formula  space group  method  result
tetragonal VCoGa5  P4/mmm  r²SCAN  shortest Co–Ga distance 2.41 Å; shortest Ga–Ga distance 2.59 Å; shortest V–Ga distance 2.73 Å
orthorhombic ScCoAl4  Cmcm  r²SCAN  shortest Co–Al distance 2.28 Å; shortest Al–Al distance 2.56 Å; shortest Sc–Al distance 2.93 Å
tetragonal NiGa2  I4/mmm  r²SCAN  shortest Ni–Ga distance 2.40 Å
triclinic C11H16Cu3N6OS3  P-1  r²SCAN+rVV10  shortest C–H distance 1.09 Å; shortest C–N distance 1.17 Å; shortest O–N distance 1.30 Å; shortest C–S distance 1.64 Å; shortest Cu–N distance 1.85 Å; shortest Cu–O distance 1.91 Å
rhombohedral Y3HfCo8  R3m  r²SCAN  shortest Co–Co distance 2.44 Å; shortest Hf–Co distance 2.84 Å; shortest Y–Co distance 2.85 Å
tetragonal Ni5RhPt4  P4/mmm  r²SCAN  shortest Ni–Rh distance 2.58 Å; shortest Ni–Pt distance 2.61 Å
rhombohedral NaAcTe2  R-3m  r²SCAN+rVV10  shortest Na–Te distance 3.30 Å; shortest Ac–Te distance 3.33 Å
monoclinic FrFeF3  C2/m  r²SCAN+U  shortest Fe–F distance 2.01 Å; shortest Fr–F distance 3.18 Å
Mn2NiRh5  Pbam  r²SCAN  shortest Mn–Rh distance 2.61 Å; shortest Ni–Rh distance 2.62 Å
monoclinic K2Rh2SnO6  C2/m  r²SCAN  shortest Rh–O distance 2.07 Å; shortest Sn–O distance 2.09 Å; shortest K–O distance 2.64 Å
orthorhombic PtSi (platinum monosilicide)  Cmcm  r²SCAN  shortest Pt–Si distance 2.39 Å
orthorhombic Cr5Rh6Sn  Immm  r²SCAN  shortest Cr–Rh distance 2.58 Å; shortest Rh–Sn distance 2.71 Å
CaY2Pd3Al3  Amm2  r²SCAN  shortest Pd–Al distance 2.63 Å; shortest Y–Pd distance 2.93 Å; shortest Ca–Pd distance 2.96 Å
Ba6PtTi5O18  P3m1  r²SCAN  shortest Ti–O distance 1.88 Å; shortest Pt–O distance 1.99 Å; shortest Ba–O distance 2.77 Å
tetragonal Fe13Co3  P4/mmm  r²SCAN  shortest Fe–Co distance 2.45 Å; shortest Fe–Fe distance 2.46 Å
tetragonal Ti8Co3Al4  P-4m2  r²SCAN  shortest Ti–Co distance 2.38 Å; shortest Co–Al distance 2.51 Å; shortest Ti–Al distance 2.76 Å